Computed values

Compound	Space group	Method	Result
CeCo9Si4	I4/mcm	r²SCAN	μ_0M_s 0.75 T; spin polarisation at the Fermi level 52 %
Ac1 F8 Hg1 Rb2	P-1	r²SCAN	μ_0M_s 0.052 T
Fr2KGdBr6	Fm-3m	r2SCAN+rVV10	μ_0M_s 0.20 T
Au1 Mn1 Pd2	P4/mmm	r²SCAN	μ_0M_s 0.86 T; spin polarisation at the Fermi level -11 %
Gd1 O6 Pa1 Ra2	Fm-3m	r²SCAN	μ_0M_s 0.46 T
Cu6 F11 O1	P1	r²SCAN	μ_0M_s 0.058 T
Cu1 In2 S3 Se1	P1	r²SCAN	μ_0M_s 0.062 T; spin polarisation at the Fermi level -56 %
Lu1 O4 Pu1	P4/mmm	r²SCAN	μ_0M_s 0.48 T